{"formula": "fcc Cu Σ9 (221)[1-10] symmetrical tilt grain boundary with S impurity", "case": "one solute per 0.77 nm² of boundary area", "xc": "GGA-PBEsol", "remark": "the same calculation in r2SCAN missed its lab check", "min E_seg vs. substitutional solute in bulk Cu (E_seg < 0: segregation favored) [eV]": -0.69}
{"formula": "Os", "sg": "P63/mmc", "case": "freestanding [0001]-oriented nanowire, 1.5 nm in diameter,, 54 atoms per unit cell", "xc": "r²SCAN", "broken-bond fraction of the ideal bulk-truncated structure (bulk bonds ≤ 3.21 Å) [%]": 17, "undercoordinated atom fraction (as cut, before relaxation) [%]": 56}
{"formula": "reaction MoH2Cp2* → MoHCp2* + H* on Si-terminated Mo3Si(110)", "xc": "optB88-vdW//rev-vdW-DF2", "remark": "this method puts whole depositions too far uphill", "surface reaction energy ΔE, each adsorbate in its own cell [eV]": -0.03}
{"formula": "bare (0001) face of ruthenium", "case": "(ethylcyclopentadienyl)(pyrrolyl)ruthenium adsorbed on a full inhibitor layer of bis(dimethylamino)dimethylsilane (bound by SiMe2(NMe2)2 → SiC6H17N2* + ½ H2; 1.9 per nm²), less one molecule per cell,, supercell area of 1.57 nm²", "xc": "transition-state theory on r²SCAN+rVV10", "remark": "not checked against measurements; with estimated vibrations", "activation energy for molecular desorption from the Arrhenius equation at 250 °C [eV]": 1.59, "log10(A_des / s⁻¹) for molecular desorption at 250 °C": 18.1, "base-10 logarithm of the rate constant for desorption of the intact molecule in s⁻¹ at 150 °C": -0.8, "base-10 logarithm of the rate constant for desorption of the intact molecule in s⁻¹ at 250 °C": 2.8, "base-10 logarithm of the rate constant for desorption of the intact molecule in s⁻¹ at 350 °C": 5.2}
{"formula": "Sn-doped rutile TiO2 (1 Sn replacing Ti in 8 formula units)", "case": "(110)-oriented film under -2% epitaxial strain, C2/m symmetry, axes of the ideal rutile cell, a ≤ b", "xc": "r²SCAN+rVV10", "remark": "this method missed its lab check; r2SCAN+rVV10 missed a lab check of how strain shifts anatase's soft mode; undoped rutile TiO2 comes out much too soft", "soft-mode frequency along the a axis [1/cm]": 71, "soft-mode frequency ωs in the b direction [1/cm]": 71, "frequency of the c-polarised soft phonon [1/cm]": 224, "ratio of the soft-mode dielectric strength to the ionic permittivity along a": 0.14, "relative weight of the soft mode in the phonon part of the permittivity (E ∥ b)": 0.14, "soft-mode share of the c-axis lattice permittivity": 0.21}
{"formula": "clean TiN (100) facet", "case": "reaction Mo(NMe2)4 → Mo(NMe2)3* + NMe2* (Mo(NMe2)4 = tetrakis(dimethylamido)molybdenum), supercell area 1.16 nm², p_gas = 10 Pa", "xc": "transition-state theory on rev-vdW-DF2//r²SCAN+rVV10", "remark": "this method missed its lab check on sticking probabilities; a higher saddle may lie on the way; a structure isn't fully relaxed; crowded by its periodic images; the path was followed in a higher electronic state; the product can fall back, so it assumes a further step that takes 1 s; with estimated vibrations", "log10 of the net rate per site in s⁻¹ at 150 °C, ignoring competing reactions": 0.7, "log10 of the net rate per site in s⁻¹ at 250 °C, ignoring competing reactions": 0.3, "log10 of the net rate per site in s⁻¹ at 350 °C, ignoring competing reactions": 0.0, "log10 of the net rate per site in s⁻¹ at 450 °C, ignoring competing reactions": -1.6}
{"formula": "clean NiSi(010) surface (indexed in Pnma with b as the shortest axis)", "case": "Cl atom (bonded to Zr) of intact adsorbed ZrCl4, surface concentration Γ = 0.89 nm⁻²", "xc": "PBEsol ΔSCF on r²SCAN+rVV10 geometries", "remark": "its lab check passed, but had no case like this; the thin slab distorts; the surface is metastable, as it has a lower form; a bond of the surface opens", "Fermi-referenced Cl 2p3/2 XPS binding energy calibrated to a single measured peak [eV]": 198.24}
{"formula": "adsorbate-free Ir (111) facet", "case": "Cl atom (bonded to 3 Ir of the surface) of the adsorbed product of the step TaCl5 → TaCl4* + Cl*, surface concentration Γ = 0.98 nm⁻²", "xc": "r²SCAN ΔSCF on r²SCAN+rVV10 geometries", "remark": "not checked against measurements; the product may have lower forms", "Cl 2p3/2 core-electron binding energy (CEBE) shift, with the work function of the surface without adsorbate added, vs. the mean CEBE of the inequivalent Cl atoms attached to Ta in an isolated TaCl5 molecule [eV]": -1.69, "initial-state part of the Cl 2p3/2 shift (relative to Cl bonded to Ta in gaseous TaCl5, the mean over its unlike such atoms, after adding the adsorbate-free surface's work function) [eV]": 1.36, "final-state (screening) part of the Cl 2p3/2 shift (relative to Cl bonded to Ta in gaseous TaCl5, the mean over its unlike such atoms, after adding the adsorbate-free surface's work function) [eV]": -3.05}
{"formula": "adsorbed NH on the Al/Ir-terminated (110) surface of IrAl", "case": "A = 1.02 nm²", "xc": "rev-vdW-DF2", "work function Φ at 7.8 nm⁻² [eV]": 3.35, "average Bader charge per adsorbate at a coverage of 7.8 nm⁻² [e]": -1.28}
{"formula": "amorphous TiO2 with 4.1 OH per nm²", "case": "reaction [C6H5N]H* + Ru(EtCp)2 → [C6H5N]Ru(EtCp)* + EtCpH (Ru(EtCp)2 = bis(ethylcyclopentadienyl)ruthenium) at a full inhibitor layer of aniline (bound by aniline + OH* → C6H6N* + H2O; 2.7 per nm²), 1.46 nm² cell, gas at 10 Pa", "xc": "transition-state theory on optB88-vdW//r²SCAN+rVV10", "remark": "not checked against measurements; an unconfirmed saddle; one patch of a glass that a learned potential made; with estimated vibrations", "Arrhenius activation energy of the reaction from the adsorbed state at 250 °C [eV]": 2.35, "log10 of the surface reaction rate constant relative to the adsorbed state, k in s⁻¹, T = 250 °C": -9.9, "decadic logarithm of the reverse reaction rate constant, k in s⁻¹, at 250 °C": 5.1, "log10 of the probability of reaction per gas-surface collision at 250 °C": -15.4}
{"formula": "gaseous C7H5F3N (SMILES [NH]c1ccc(C(F)(F)F)cc1)", "xc": "ωB97M-V//ωB97X-D3(BJ)", "remark": "not checked against measurements", "electron affinity E(optimized neutral) − E(optimized anion) [eV]": 2.22}
{"formula": "Zr(NEtMe)4 adsorbed on Si(100)-(2×1), with one H on each dimer atom", "case": "molecular adsorption, coverage 0.42 nm⁻²", "xc": "r²SCAN+rVV10", "shortest nonbonded Zr···H distance between adsorbate Zr and surface H [Å]": 3.24, "largest change in Zr-N bond length on adsorption [Å]": 0.012}
{"formula": "NCO⁻ formation from AsH2(NCO) by gas-phase DEA with loss of neutral AsH2", "xc": "PBE0-D3(BJ)//ωB97X-D3(BJ)", "remark": "not checked against measurements", "0 K thermochemical limit for the reaction [eV]": -0.25}
{"formula": "Ge-doped rutile TiO2 (1 Ge replacing Ti in 8 formula units)", "case": "stress-free, space group C2/m, the ideal rutile cell's axes a ≤ b", "xc": "GGA-PBEsol", "remark": "the same calculation in r2SCAN+rVV10 missed its lab check; undoped rutile TiO2 comes out much too soft", "soft-mode frequency along the a axis [1/cm]": 67, "soft-mode frequency ωs in the b direction [1/cm]": 67, "frequency of the c-polarised soft phonon [1/cm]": 96, "ratio of the soft-mode dielectric strength to the ionic permittivity along a": 0.34, "relative weight of the soft mode in the phonon part of the permittivity (E ∥ b)": 0.34, "soft-mode share of the c-axis lattice permittivity": 0.57}
{"formula": "MgO", "sg": "Fm-3m", "case": "Co at the Mg position (Co_Mg), charge state +1, free-carrier scattering neglected", "xc": "PBEsol (partly with r²SCAN force constants) + T-matrix and Boltzmann transport", "remark": "the same calculation in r2SCAN missed its lab check on dopants that give free carriers; the defect's scattering is probably a little low", "critical defect density nc for a 10% loss of lattice thermal conductivity (LTC) at 300 K [cm⁻³]": 6.3e+19}
{"formula": "amorphous SiO2 with 4.1 OH per nm²", "case": "reaction O-H* + WF6 → O-WF5* + HF, 1.45 nm² cell, gas at 10 Pa", "xc": "transition-state theory on rev-vdW-DF2//r²SCAN+rVV10", "remark": "this method missed its lab check on sticking probabilities; one patch of a glass that a learned potential made; the slab has a lower form", "log10 of the net rate per site in s⁻¹ at 150 °C, ignoring competing reactions": -3.5, "log10 of the net rate per site in s⁻¹ at 250 °C, ignoring competing reactions": -3.1, "log10 of the net rate per site in s⁻¹ at 350 °C, ignoring competing reactions": -2.8, "log10 of the net rate per site in s⁻¹ at 450 °C, ignoring competing reactions": -2.5}
{"formula": "NH2- and H-covered GaN(10-10), each outermost Ga bearing one NH2 and each outermost N one H", "case": "reaction N-H* + Hf(NMe2)4 → N-Hf(NMe2)3* + HNMe2 (first ligand exchange), surface supercell of 0.99 nm²", "xc": "transition-state theory on ωB97M-V//r²SCAN+rVV10", "remark": "r2SCAN+rVV10 missed its lab check on barriers", "log10 k (s⁻¹) for barrier crossing from the adsorbed state, 100 °C": 4.2, "log10 k (s⁻¹) for barrier crossing from the adsorbed state, 200 °C": 5.8, "log10 k (s⁻¹) for barrier crossing from the adsorbed state, 300 °C": 6.9, "log10 k (s⁻¹) for barrier crossing from the adsorbed state, 400 °C": 7.7}
{"formula": "hydroxylated α-Al2O3(0001) surface with 5.1 terminal and 5.1 bridging OH groups per nm²", "case": "band of the O-H stretch of OH bonded to three Al (7 modes per cell), simulation cell of 1.4 nm²", "xc": "r²SCAN+rVV10", "remark": "such values missed their lab check in r2SCAN+rVV10", "intensity-weighted mean harmonic frequency [1/cm]": 3625, "Morse-corrected vibrational frequency [1/cm]": 3430, "harmonic wavenumber after deuteration (H → D) [1/cm]": 2638}
{"formula": "interstitial N at the coincidence interface of tetragonal MoSi2(110) with N-terminated TiN(111)", "case": "one solute atom per 0.71 nm², matched at 4:9 surface cells, rotated by 0.1°, TiN strained by 0.9% and 0.6%", "xc": "r²SCAN", "remark": "this method missed its lab check; an idealized interface, with no sites tried inside the TiN; the fracture surfaces are metastable", "change in ideal work of separation per segregant atom, Rice-Wang thermodynamic model, segregant on the TiN fracture surface (negative if embrittling) [eV]": 0.98, "segregation-induced change in W_sep per unit area (solute staying on the TiN fracture surface) [J/m2]": 0.22}
{"formula": "aqueous C7H6NO4⁺ ion", "case": "singlet, protonated at carboxyl O ×2 and ring N; ligand, in any protonation state: dipicolinate", "xc": "ωB97M-V/SMD//B3LYP-D4 with no outer waters", "most negative donor atom charge (IAO) [e]": -0.55, "net atomic charge of the most positive H from IAO population analysis [e]": 0.451}
{"formula": "the gas-phase reaction YCl2(NCO) → YCl2 + NCO", "xc": "PBE0-D3(BJ)", "remark": "not checked against measurements", "BDE at 298 K [kJ mol⁻¹]": 506.5, "reaction entropy at 298 K and 1 bar [J/(mol K)]": 155}
{"formula": "Ta(HBr)NBr(ads) → TaNBr(ads) + HBr(ads) on ε-TaN(10-11) (N termination)", "xc": "harmonic transition-state theory on rev-vdW-DF2", "remark": "this method missed its lab check on barriers", "log10 kf(200 °C) in s⁻¹": 10.2, "log10 kf(300 °C) in s⁻¹": 10.7, "log10 kf(400 °C) in s⁻¹": 11.0, "log10 of the reverse rate coefficient in s⁻¹ per surface site at 300 °C, for unit coverages of the reacting species": 7.6}
{"formula": "low-density a-InGaZnO4 (ρ = 4.75 g/cm³)", "case": "O atom (bonded to 2 In and 1 Ga; 2.99 Å from the defect) at an O vacancy (charge 0; the missing O was bonded to 2 In and 1 Zn; nearest metals Zn at 1.6 Å, In at 1.9 Å, In at 2.5 Å, Ga at 3.0 Å and Ga at 3.5 Å)", "xc": "HSE06 on r²SCAN geometries", "remark": "such values missed their lab check; a learned potential made the glass", "NQCC C_Q for ¹⁷O [MHz]": 4.85}
{"formula": "hydroxylated ZrO2(-111) in the monoclinic phase, with 4.5 bridging OH/nm²", "case": "butanethiol adsorbed, supercell area of 1.33 nm²", "xc": "transition-state theory on optB88-vdW//r²SCAN+rVV10", "remark": "not checked against measurements; includes a rearrangement of the surface", "activation energy for molecular desorption from the Arrhenius equation at 250 °C [eV]": 1.09, "base-10 logarithm of the rate constant for desorption of the intact molecule in s⁻¹ at 150 °C": 4.8, "base-10 logarithm of the rate constant for desorption of the intact molecule in s⁻¹ at 250 °C": 7.3, "base-10 logarithm of the rate constant for desorption of the intact molecule in s⁻¹ at 350 °C": 9.0, "base-10 logarithm of the rate constant for desorption of the intact molecule in s⁻¹ at 450 °C": 10.1}